Within r2SCAN meta-GGA, Sc6CuIn5 [Cmmm] is found to have a Sc–In nearest-neighbor distance of 2.99 Å and a Sc–Cu nearest-neighbor distance of 3.02 Å.
La2PdAu3As4 [P-4m2] was studied in r2SCAN meta-GGA, where its Au–As nearest-neighbor distance equals 2.49 Å, its Pd–As nearest-neighbor distance equals 2.63 Å and its La–Pd nearest-neighbor distance equals 3.38 Å.
Within r2SCAN meta-GGA, La2Rh2Ga [Immm] is found to have a Rh–Ga nearest-neighbor distance of 2.61 Å and a La–Rh nearest-neighbor distance of 2.98 Å.
Within r2SCAN meta-GGA, PaPu2O8 [P1] is found to have a Pu–O nearest-neighbor distance of 1.85 Å and a Pa–O nearest-neighbor distance of 2.02 Å.